First-principles data

* Ga₂InN₆Sc₃ [P2/m, #10]: GGA-PBEsol average nearest-neighbor distance around In (CN = 6) 2.263 Å, average nearest-neighbor distance around Ga (CN = 6) 2.200 Å
* Sc4InGa2AlN8 [Cm]: GGA-PBEsol average nearest-neighbor distance around In (CN = 6) 2.269 Å, average nearest-neighbor distance around Ga (CN = 6) 2.175 Å
* GaInN₅Sc₃ [Cm, #8]: GGA-PBE average nearest-neighbor distance around In (CN = 6) 2.307 Å, average nearest-neighbor distance around Ga (CN = 6) 2.225 Å
* Sc4In3AlN8 [Cm]: GGA-PBEsol average nearest-neighbor distance around In (CN = 6) 2.296 Å